{"compound": "VZnRbCl6", "space_group": "No. 5", "method": "r2SCAN+U+rVV10", "volume [Å³/atom]": 27.5}
{"compound": "MnLi4SbO6", "space_group": "No. 5", "method": "r2SCAN+U", "hole mass (along b) [m_e]": 5.7, "hole mass (at 14° from the normal to the ab plane) [m_e]": 6.6, "hole mass (at 14° from a) [m_e]": 23}
{"compound": "PbMgRbCs", "space_group": "No. 40", "method": "DFT (r2SCAN)", "nearest neighbours (Mg–Pb) [Å]": 2.84, "nearest neighbours (Rb–Pb) [Å]": 4.03, "nearest neighbours (Cs–Rb) [Å]": 4.04}
{"compound": "Ca2IrAu3Ga4", "space_group": "P-4m2", "method": "DFT (r2SCAN)", "width of hyperbolic range [eV]": 0.00, "mean interband ε2 from 800 to 2500 nm": 44}
{"compound": "PtLaCa2Ba", "space_group": "No. 123", "method": "DFT (r2SCAN)", "interband ε2 (3 eV)": 6.7, "interband ε2 (5 eV)": 3.2}
{"compound": "Ni2HfSc3", "space_group": "No. 26", "method": "DFT (r2SCAN)", "resistivity times mean free path along worst axis [×10⁻¹⁶ Ω m²]": 27.7}
{"compound": "La6CoIn2", "space_group": "C2/m", "method": "DFT (r2SCAN)", "resistivity times mean free path along worst axis [×10⁻¹⁶ Ω m²]": 28.2}
{"compound": "NpMo2O6", "space_group": "P42/mnm", "method": "r2SCAN+U", "volume [Å³/atom]": 12.7}
{"compound": "Co8Ge", "space_group": "No. 139", "method": "DFT (r2SCAN)", "unscreened plasma energy of free electrons [eV]": 5.21, "least unscreened plasma energy over polarisations [eV]": 4.90, "lowest plasmon [eV]": 14.60, "plasmonic quality −ε1/ε2 at 633 nm": 0.53, "sunlight absorbed by an opaque piece [%]": 30, "daylight through a 10 nm film [%]": 20}
{"compound": "Bi4Pd3Zr3", "space_group": "No. 220", "method": "r2SCAN shifted to the HSE06 gap", "direct absorption at 589 nm [per μm]": 89, "efficiency of an ideal solar cell 0.5 μm thick by direct absorption [%]": 21.1}
{"compound": "AuCs4Br2Cl", "space_group": "No. 10", "method": "r2SCAN+rVV10 shifted to the HSE06 gap", "onset of direct absorption at 1 per μm [eV]": 4.08, "theoretical onset above band gap [eV]": 0.12, "onset of direct absorption at 10 per μm [eV]": 4.15, "direct absorption at 589 nm [per μm]": 0.00, "efficiency of an ideal solar cell 0.5 μm thick by direct absorption [%]": 0.0}
{"compound": "In2Se2S", "space_group": "C2/m", "method": "r2SCAN+rVV10", "electron effective mass [m_e]": 0.17}
{"compound": "Ta3B2As", "space_group": "No. 194", "method": "DFT (r2SCAN)", "quadrupole coupling size (As) [MHz]": 14.1, "highest NQR line (As) [MHz]": 7.07}
{"compound": "URh2K2Se6", "space_group": "No. 12", "method": "r2SCAN+rVV10", "nearest neighbours (Rh–Se) [Å]": 2.52, "nearest neighbours (U–Se) [Å]": 2.81, "nearest neighbours (K–Se) [Å]": 3.23}
{"compound": "Zn9Ni2La3", "space_group": "No. 71", "method": "DFT (r2SCAN)", "electrons per atom (filled shells, Zn 3d)": 9.9, "band centre from the Fermi level (filled shells, Zn 3d) [eV]": -7.41}
{"compound": "AlAu2V9", "space_group": "No. 47", "method": "DFT (r2SCAN)", "states at the Fermi level [per eV per atom]": 0.99}
{"compound": "GeBr2F10", "space_group": "P21/c", "method": "hybrid DFT (HSE06)", "theoretical least direct gap [eV]": 5.03, "theoretical band gap with spin-orbit coupling [eV]": 4.92}
{"compound": "InCoF6", "space_group": "No. 2", "method": "r2SCAN+U", "electron density of states mass [m_e]": 24, "effective density of conduction states at 300 K [per cm³]": 2.9e+21, "distance to the next conduction band of its spin [eV]": 0.15, "hole mass [m_e]": 3.8, "hole density of states mass [m_e]": 3.7, "effective density of valence states at 300 K [per cm³]": 1.8e+20}
{"compound": "InAg2Nd", "space_group": "No. 225", "method": "DFT (r2SCAN)", "shear modulus [GPa]": 24.7, "Young's modulus [GPa]": 67.0, "Poisson ratio": 0.36, "density [g/cm³]": 8.86, "hydrostatic bulk modulus [GPa]": 79.1, "universal anisotropy index": 0.63}
{"compound": "CaPtGa2Al", "space_group": "Imm2", "method": "DFT (r2SCAN)", "interband ε2 (0.5 eV)": 27, "interband ε2 (0.75 eV)": 28, "interband ε2 (1 eV)": 29, "interband ε2 (1.25 eV)": 27, "interband ε2 (1.5 eV)": 25, "interband ε2 (2 eV)": 20}
{"compound": "CdNa2Si2O6", "space_group": "No. 31", "method": "hybrid DFT (HSE06)", "theoretical band gap [eV]": 4.80}
{"compound": "SnV6Ge", "space_group": "No. 38", "method": "DFT (r2SCAN)", "states at Fermi level with spin-orbit coupling [per eV per atom]": 0.73}
{"compound": "CaReO4Cl·2H2O", "space_group": "No. 63", "method": "r2SCAN shifted to the HSE06 gap", "refractive index at long wavelengths": 1.77, "electronic permittivity": 3.15, "refractive index at 589 nm": 1.81, "birefringence at long wavelengths": 0.013, "birefringence at 589 nm": 0.013, "Abbe number": 33}
{"compound": "Zn11PdBa", "space_group": "No. 12", "method": "DFT (r2SCAN)", "mean Bader basin volume (Ba) [Å³]": 24.6, "mean Bader basin volume (Pd) [Å³]": 19.2, "mean Bader basin volume (Zn) [Å³]": 15.8}
{"compound": "CrCoN2", "space_group": "No. 160", "method": "DFT (r2SCAN)", "mean spins with what they induce (Co) [μB]": 2, "mean spins with what they induce (Cr) [μB]": 1.84}
{"compound": "Ca3Pd7Ga2", "space_group": "R-3m", "method": "DFT (r2SCAN)", "interband ε2 (3 eV)": 9.1, "interband ε2 (5 eV)": 5.1}
{"compound": "AlCu5Pt4", "space_group": "No. 2", "method": "DFT (r2SCAN)", "nearest neighbours (Pt–Al) [Å]": 2.53, "nearest neighbours (Cu–Cu) [Å]": 2.56}
{"compound": "SnCdSbP", "space_group": "No. 9", "method": "r2SCAN+rVV10", "hole mass (at 9° from c) [m_e]": 0.13, "hole mass (along b) [m_e]": 0.42, "hole mass (at 9° from the normal to the bc plane) [m_e]": 0.54}
{"compound": "RbNaTlBi", "space_group": "R3m", "method": "r2SCAN+rVV10", "quadrupole coupling size (Na) [MHz]": 4.20, "highest NQR line (Na) [MHz]": 2.10, "field gradient Vzz (Tl) [×10²¹ V/m²]": 1.61, "field gradient's asymmetry (Tl)": 0.00, "field gradient Vzz (Bi) [×10²¹ V/m²]": -7.04, "field gradient's asymmetry (Bi)": 0.00}
{"compound": "PuBr3-type NdBr3", "method": "r2SCAN+rVV10", "bulk over shear modulus": 1.73, "longitudinal sound speed [km/s]": 2.95, "transverse sound speed [km/s]": 1.69, "mean sound speed [km/s]": 1.87, "Debye temperature [K]": 180, "minimum lattice thermal conductivity [W/(m K)]": 0.37}
{"compound": "C11H7ClO3", "space_group": "P-1", "method": "r2SCAN+rVV10", "electrons per atom (filled shells, Cl 3p)": 5.0, "band centre from the valence band top (filled shells, Cl 3p) [eV]": -3.49}
{"compound": "CoMnYP2", "space_group": "No. 119", "method": "DFT (r2SCAN)", "theoretical band gap [eV]": 0.00}